First-principles data

Compound, System, Functional, Remark, Result
"aqueous conversion of [Fe(CN)3(H2O)3] (octahedral, doublet, ligand bound by 3 C) to [Fe(CN)3(H2O)3] (octahedral, sextet, ligand bound by 3 C)", "ligand, in any protonation state: cyanide", LC-ωPBE-D3(BJ)/SMD//B3LYP-D4 with no outer waters, not checked against measurements, ΔG° at 25 °C 63.4 kJ/mol
"hydroxylated monoclinic ZrO2(-111), with 4.5 bridging OH per nm²", "reaction O-Zr(C5H5)(NMe2)2* + H2O → O-Zr(C5H5)(NMe2)(OH)* + HNMe2 (co-reactant's ligand exchange; following O-H* + ZrCp(NMe2)3 → O-Zr(C5H5)(NMe2)2* + HNMe2; the grafted Zr is bonded to two O of the surface), 1.33 nm² cell", RPBE//r2SCAN+rVV10, not checked against measurements; includes a rearrangement after desorption, desorption energy of the gaseous product -1.80 eV
H-terminated Si(100)-(2×1) (one H per dimer atom), "band of the antisymmetric deformation of CH3 bonded to N (the higher in wavenumber of 2 such; one mode per cell) at the reacting site after the step Si-H* + Hf(NEtMe)4 → Si-NEtMe* + HfH(NEtMe)3, in-plane cell area of 1.2 nm²", r2SCAN+rVV10, the product may have lower forms, ω_harm 1502 cm-1; harmonic frequency of the deuterated isotopologue (D replacing H) 1077 cm-1
"Ru(0001), with a quarter layer of O in hcp hollows (2×2)", "N atom (bonded to 2 C and Mo; N-C 1.46 Å, N-Mo 1.96 Å) of intact adsorbed Mo(NMe2)4, coverage 0.99 per nm²", PBEsol ΔSCF on r2SCAN+rVV10 geometries, "its lab check passed, but had no case like this; partly dissociated, with a bond stretched by over 18%", "binding energy of the N 1s photoemission line (zero at the Fermi level, calibrated using one measured line) 398.33 eV"
the gas-phase oxidative addition Mo(CH2CHCH2)Cp(CO) + NH3 → MoH(CH2CHCH2)(NH2)Cp(CO), -, ωB97X-D3(BJ), -, "interatomic distance of the former N–H bond in the product 2.34 Å; Mayer bond order of the broken N-H bond in the product 0.00; distance between the newly bonded Mo and N atoms in the product 2.10 Å; Mo-N Mayer BO (bond formed, product) 1.01; distance between the newly bonded Mo and H atoms in the product 1.73 Å; Mo-H Mayer BO (bond formed, product) 0.52"
gaseous ZnEt(SMe), name: ethyl(methanethiolato)zinc, ωB97M-V//ωB97X-D3(BJ), -, cation energy change on optimisation from the neutral molecule's geometry -0.16 eV
gas-phase dissociative ionization e⁻ + Si(iBu)Cl2 → Si(iBu)Cl⁺ + Cl + 2 e⁻, -, B2GP-PLYP-D3(BJ)//ωB97X-D3(BJ), not checked against measurements, thermochemical threshold at 0 K 11.44 eV
amorphous Ga₂O₃, "O atom (bonded to 3 Ga at 1.83 to 1.85 Å), quenched sample no. 3, free of defects", r2SCAN with semicore states, such values missed their lab check; a learned potential made the glass, oxygen-17 quadrupolar coupling C_Q 5.22 MHz
AsF₂Br⁺ → AsF₂⁺ + Br (gas phase), -, ωB97M-V//ωB97X-D3(BJ), not checked against measurements, dissociation energy at 0 K 0.74 eV
Al adatom on the Al-terminated (111) surface of CsCl-type NiAl, "bulk-truncated surface, most stable termination", r²SCAN, not checked against measurements; this ideal face wouldn't be stable in equilibrium, ΔEf^eff vs. stoichiometric bulk at 300 °C 0.45 eV
clean Ge(001)-(2×1) under +1.5% biaxial strain, "reaction Si2H6(g) → Si2H5* + H* (dissociative adsorption) at the two atoms of one dimer (bare Ge and bare Ge), A = 2.64 nm² per surface cell", rev-vdW-DF2//r2SCAN+rVV10, r2SCAN+rVV10 missed its lab check on barriers, activation barrier relative to the adsorbed state 0.55 eV; ETS relative to separated reactants 0.11 eV; energy barrier of the reverse step 1.52 eV; overall energy barrier (largest rise from any state to a later one) 0.55 eV
gas-phase reaction As(OEt)3 → AsH(OEt)2 + MeCHO, -, PBE0-D3(BJ), not checked against measurements, "ΔrH(298 K) 106.9 kJ/mol; reaction entropy change at 298 K, 1 bar 175 J/(mol K)"
scission of surface-bound NH₂NH into surface-bound NH₂ and NH on Rh(211), -, harmonic transition-state theory on optB88-vdW//rev-vdW-DF2, the same calculation in rev-vdW-DF2 missed its lab check on barriers, "log10 of the forward rate coefficient in s⁻¹ at 200 °C 8.4; log10 of the forward rate coefficient in s⁻¹ at 300 °C 9.3; log10 of the forward rate coefficient in s⁻¹ at 400 °C 10.0; log₁₀(k_−1/s⁻¹), reverse step, per site with θ = 1 for each reacting adsorbate, T = 300 °C -5.4"
amorphous SiO₂ with 4.1 OH per 100 Å² of surface, "reaction [C4H12NSi]* + Mo(C6H6)2 → [C4H12NSi]Mo(C6H6)* + C6H6 at a full inhibitor layer of bis(dimethylamino)dimethylsilane (bound by SiMe2(NMe2)2 + H* → SiC4H12N* + C2H7N; 2.1 per nm²), less one molecule per cell,, A = 1.45 nm² per cell", rev-vdW-DF2//r2SCAN+rVV10, "not checked against measurements; from a constrained structure, not a true saddle; one patch of a glass that a learned potential made; the reference layer relaxed to a lower form; the slab has a lower form", activation energy from the adsorbed state 2.64 eV
"hydroxylated anatase-phase TiO₂ (001), terminal OH site density 4.7 per nm²", "reaction O-H* + HfCl4 → O-HfCl3* + HCl (first ligand exchange), A = 1.28 nm² per surface cell", transition-state theory on HSE06-D3(BJ)//r2SCAN+rVV10, r2SCAN+rVV10 missed its lab check on barriers; a lower path may exist, "log10[k(100 °C)/s⁻¹], starting from the adsorbed state 4.5; log10[k(200 °C)/s⁻¹], starting from the adsorbed state 6.3; log10[k(300 °C)/s⁻¹], starting from the adsorbed state 7.4; log10[k(400 °C)/s⁻¹], starting from the adsorbed state 8.2"
amorphous InGaZnO₄, "O atom (bonded to 1 In, 1 Ga and 2 Zn; 3.62 Å from the defect) at an O vacancy (charge +2; the missing O was bonded to 2 Ga and 1 Zn; nearest metals Ga at 1.6 Å, Zn at 1.9 Å, Zn at 2.5 Å, Ga at 2.8 Å and Zn at 3.1 Å)", r²SCAN, "not checked against measurements; a learned potential made the glass; includes a lasting rearrangement of the glass; without the cell's charged background, about 0.2 eV higher per unit of positive charge; with the core hole its sign may differ", initial-state O 1s core-level binding energy shift relative to the O average in the defect-free film -0.07 eV; initial-state O 1s core-level shift (CLS) from the same atom's binding energy in the pristine structure -0.58 eV